hydroxylated (001) surface of monoclinic HfO2, bearing 7.6 bridging OH groups per square nanometre, reaction O-H* + ZnEt2 → O-ZnEt* + C2H6 (first ligand exchange), in-plane supercell area 1.06 nm² by r²SCAN+rVV10 -> zero-point vibrational contribution to the activation energy out of the adsorbed precursor state -0.12 eV, ΔZPE of the transition state relative to the separated reactants -0.09 eV, change in the pre-reaction adsorption energy on including ZPE 0.03 eV, ZPE correction to the reaction energy, separated reactants → separated products 0.01 eV
atomic Cl adsorbed on N-terminated ε-TaN(10-11) by rev-vdW-DF2 -> ΔE_ZPE upon adsorption 0.03 eV, q_Bader(ads) -0.64 e, change in work function due to adsorption of one adsorbate per 1.12 nm² 0.18 eV, highest harmonic wavenumber of the adsorbate 263 cm^-1